First-principles data

According to r2SCAN, InGaZnO₄ in the R3m structure with 6.25% Br occupancy of the O positions (dopant density 3.1×10²¹ cm⁻³) (crystal with Ga and Zn in separate layers, periodic array of neutral dopants, site beside 1 Ga and 3 Zn, at the undoped r2SCAN lattice, site symmetry 3m) (remark: not checked against measurements; the structure may be peculiar to so small a cell) has a mean NN distance d_NN of Br of 2.393 Å, a smallest interatomic separation between Br and its nearest neighbors (NN) of 2.363 Å, a maximum nearest-neighbor (NN) distance d_max of Br of 2.482 Å, a Br off-center displacement of 0.29 Å, an average nearest-neighbor distance of the replaced atom in the undoped crystal of 1.988 Å and an average linear lattice expansion if the cell were free to relax of 1.992 %.